Crystal; Symmetry; Theory; DOS(E_F) [per eV per atom]
CaZr2Ir2; I4/mmm; r2SCAN; 0.70
C14 Ta2Ni3Si; -; r2SCAN; 0.58